formula, symmetry, functional, remark, direction-averaged hole mass mh (harmonic mean) [m₀]
SrPbN2 (strontium lead nitride), #122, mBEEF, -, 0.894
Pb2SBr2, #166, r2SCAN+rVV10, -, 0.481
Pb4SnS4Se, R-3m, GAM, doubtful, 0.188
CsBeBrCl2, #9, GGA-PBEsol, doubtful, 2.189
In2GaAlP3Sb, Cm, GGA-PBEsol, doubtful: the gap is so narrow that the bands may be inverted, 0.117
Na2H2Cl3F, Pm, r2SCAN+D3(BJ)-ATM, doubtful, 2.391
TlScCl2F4, #12, GGA-PBEsol, doubtful, 1.216
NaCu2PSe2S2, Fmm2, r2SCAN+D3(BJ), doubtful, 0.676